DFT results

Formula & Symmetry & Functional & Volume [A^3/atom] \\
\hline
NaInGe₂Cl₈ & P-1 & r2SCAN+rVV10 & 26.2 \\
MgZnSe₂ & P-4m2 & r2SCAN+rVV10 & 24.2 \\